{"compound": "SrW2O6", "space_group": "C2/m", "method": "r²SCAN+U", "11 component of the elastic stiffness tensor in Voigt notation [GPa]": 199, "12 component of the elastic stiffness tensor in Voigt notation [GPa]": 126, "13 component of the elastic stiffness tensor in Voigt notation [GPa]": 55.1, "22 component of the elastic stiffness tensor in Voigt notation [GPa]": 203, "23 component of the elastic stiffness tensor in Voigt notation [GPa]": 59.0, "33 component of the elastic stiffness tensor in Voigt notation [GPa]": 97.5}
{"compound": "C10H6Cl2N2S2", "space_group": "P-1", "method": "r²SCAN+rVV10", "11 component of the elastic stiffness tensor in Voigt notation [GPa]": 17.0, "12 component of the elastic stiffness tensor in Voigt notation [GPa]": 6.6, "13 component of the elastic stiffness tensor in Voigt notation [GPa]": 12.7, "22 component of the elastic stiffness tensor in Voigt notation [GPa]": 21.7, "23 component of the elastic stiffness tensor in Voigt notation [GPa]": 7.7, "33 component of the elastic stiffness tensor in Voigt notation [GPa]": 38.2}